Computed values

BaTi2Se5 (I4/mmm)
functional: r²SCAN
remark: the magnetic order is undecided
largest atomic magnetic moment: 0.31 μB
magnetization: 0.03 T
absolute spin polarisation at the Fermi level: 66 %
min(E_non-FM) − EFM: 0.0 meV per magnetic atom

VMnB2 (Amm2)
functional: r²SCAN
largest atomic magnetic moment: 2.40 μB
magnetization: 0.70 T
absolute spin polarisation at the Fermi level: 25 %
min(E_non-FM) − EFM: 4 meV per magnetic atom

Ru2WO6 (P42/mnm)
functional: r2SCAN+U
largest atomic magnetic moment: 0.42 μB
magnetization: 0.00 T
absolute spin polarisation at the Fermi level: 0.00 %
min(E_non-FM) − EFM: -27 meV per magnetic atom

NiS (P63/mmc)
functional: r²SCAN
largest atomic magnetic moment: 1.22 μB
magnetization: 0.00 T
min(E_non-FM) − EFM: -268 meV per magnetic atom
expt.: NiS (phase not stated): ordered moment 1.7 μB (for Ni, antiferromagnetic phase, absolute moment)

FeO3 (Im-3)
functional: r²SCAN
largest atomic magnetic moment: 3.66 μB
magnetization: 0.00 T
min(E_non-FM) − EFM: -242 meV per magnetic atom

Ti2V2C7S8 (P3)
functional: r²SCAN
remark: the magnetic order is undecided
largest atomic magnetic moment: 1.00 μB
magnetization: 0.08 T
absolute spin polarisation at the Fermi level: 22 %
min(E_non-FM) − EFM: 0.0 meV per magnetic atom

Ti2Ni3Bi3 (Cmcm)
functional: r2SCAN+rVV10
largest atomic magnetic moment: 1.20 μB
magnetization: 0.04 T
absolute spin polarisation at the Fermi level: 8 %
min(E_non-FM) − EFM: 4 meV per magnetic atom

AgPdNbO4 (I4/mmm)
functional: r²SCAN
remark: the magnetic order is undecided
largest atomic magnetic moment: 0.08 μB
magnetization: 0.03 T
absolute spin polarisation at the Fermi level: 37 %
min(E_non-FM) − EFM: 3 meV per magnetic atom

Nb10V14GaSn7H2 (Cmmm)
functional: r²SCAN
largest atomic magnetic moment: 1.68 μB
magnetization: 0.00 T
absolute spin polarisation at the Fermi level: 0.00 %

Cr5Ge (I4/mmm)
functional: r²SCAN
largest atomic magnetic moment: 2.75 μB
magnetization: 0.30 T
absolute spin polarisation at the Fermi level: 98 %

MgTi3O4 (P-1)
functional: r2SCAN+U
largest atomic magnetic moment: 0.89 μB
magnetization: 0.00 T

LiYVO4 (P-421m)
functional: r2SCAN+U
largest atomic magnetic moment: 0.71 μB
magnetization: 0.00 T
min(E_non-FM) − EFM: -54 meV per magnetic atom

Sr2FeRuO6 (P21/c)
functional: r2SCAN+U
largest atomic magnetic moment: 3.92 μB
magnetization: 0.00 T
min(E_non-FM) − EFM: -66 meV per magnetic atom

CoGaNb4Te4 (Ibam)
functional: r2SCAN+rVV10
largest atomic magnetic moment: 1.79 μB
magnetization: 0.00 T
absolute spin polarisation at the Fermi level: 0.00 %
min(E_non-FM) − EFM: -11 meV per magnetic atom

Sr2La3Cr2Ti2N10 (I4/mmm)
functional: r²SCAN
remark: the magnetic order is undecided
largest atomic magnetic moment: 1.21 μB
magnetization: 0.00 T
absolute spin polarisation at the Fermi level: 0.00 %
min(E_non-FM) − EFM: -3 meV per magnetic atom

iron ditelluride (C2/m)
functional: r2SCAN+rVV10
largest atomic magnetic moment: 2.81 μB
magnetization: 0.00 T
absolute spin polarisation at the Fermi level: 0.00 %
min(E_non-FM) − EFM: -31 meV per magnetic atom

Y2Fe2CoIr (C2/m)
functional: r²SCAN
largest atomic magnetic moment: 2.84 μB
magnetization: 0.69 T
absolute spin polarisation at the Fermi level: 47 %
min(E_non-FM) − EFM: 65 meV per magnetic atom

MgCr(CO3)2 (C2)
functional: r2SCAN+U+rVV10
largest atomic magnetic moment: 3.15 μB
magnetization: 0.00 T
min(E_non-FM) − EFM: -3 meV per magnetic atom

Cr2InC (P63/mmc)
functional: r²SCAN
largest atomic magnetic moment: 2.07 μB
magnetization: 0.00 T
absolute spin polarisation at the Fermi level: 0.00 %
min(E_non-FM) − EFM: -150.6 meV per magnetic atom

BeNiHfS4 (Pnma)
functional: r2SCAN+rVV10
largest atomic magnetic moment: 1.41 μB
magnetization: 0.00 T
min(E_non-FM) − EFM: -6 meV per magnetic atom

FePd2Al3 (P4/mmm)
functional: r²SCAN
largest atomic magnetic moment: 1.56 μB
magnetization: 0.00 T
absolute spin polarisation at the Fermi level: 0.00 %
min(E_non-FM) − EFM: -204.5 meV per magnetic atom

MnCH3PO3·H2O (Pnma)
functional: r2SCAN+rVV10
largest atomic magnetic moment: 4.18 μB
magnetization: 0.00 T
min(E_non-FM) − EFM: -14 meV per magnetic atom

MnAl3Ge (I4/mmm)
functional: r²SCAN
largest atomic magnetic moment: 2.69 μB
magnetization: 0.00 T
absolute spin polarisation at the Fermi level: 0.00 %
min(E_non-FM) − EFM: -5 meV per magnetic atom

SrMn3O4 (I-42m)
functional: r2SCAN+U
remark: the magnetic order is undecided
largest atomic magnetic moment: 4.00 μB
magnetization: 0.00 T
min(E_non-FM) − EFM: -95 meV per magnetic atom

Mg3RuO5 (C2/c)
functional: r²SCAN
remark: the magnetic order is undecided
largest atomic magnetic moment: 1.14 μB
magnetization: 0.25 T
absolute spin polarisation at the Fermi level: 100 %
min(E_non-FM) − EFM: 1 meV per magnetic atom

FeMoF6 (R-3)
functional: r2SCAN+U
largest atomic magnetic moment: 4.07 μB
magnetization: 0.22 T
min(E_non-FM) − EFM: -87 meV per magnetic atom

ThFeC (P42/mmc)
functional: GGA-PBEsol
largest atomic magnetic moment: 1.22 μB
magnetization: 0.00 T
absolute spin polarisation at the Fermi level: 0.00 %
min(E_non-FM) − EFM: -27 meV per magnetic atom

vanadium monotelluride (R-3m)
functional: r2SCAN+rVV10
largest atomic magnetic moment: 2.69 μB
magnetization: 0.00 T
min(E_non-FM) − EFM: -81.3 meV per magnetic atom

Mo3N4 (Pbcn)
functional: r2SCAN+rVV10
largest atomic magnetic moment: 0.79 μB
magnetization: 0.00 T
absolute spin polarisation at the Fermi level: 0.00 %
min(E_non-FM) − EFM: -98 meV per magnetic atom

Cu2ZnO2 (P-3m1)
functional: r²SCAN
remark: the magnetic order is undecided
largest atomic magnetic moment: 0.10 μB
magnetization: 0.07 T
absolute spin polarisation at the Fermi level: 69 %

CuZn3Fe8O16 (C2)
functional: r2SCAN+U
remark: the magnetic order is undecided
largest atomic magnetic moment: 4.01 μB
magnetization: 1.20 T
min(E_non-FM) − EFM: -70 meV per magnetic atom

Mn2Ti3N5 (R-3m)
functional: r²SCAN
largest atomic magnetic moment: 3.89 μB
magnetization: 0.00 T
absolute spin polarisation at the Fermi level: 0.00 %
min(E_non-FM) − EFM: -45 meV per magnetic atom